Calculated properties

BaCu2P4 (I4/mmm) by GGA-PBEsol -> D(E) averaged from about 0.4 eV below to about 0.4 eV above EF 0.356 states/eV per atom
Ta3NiS6 (P6322) by r²SCAN -> D(E) averaged from about 0.4 eV below to about 0.4 eV above EF 0.359 states/eV per atom, spin polarization near the Fermi level 7.70 %, largest single-site spin moment (m_max) 1.174 μ_B
L12 AuCu3 by AM05 -> D(E) averaged from about 0.4 eV below to about 0.4 eV above EF 0.283 states/eV per atom
Ta4C2Se3S (Pm) by LDA -> D(E) averaged from about 0.4 eV below to about 0.4 eV above EF 0.224 states/eV per atom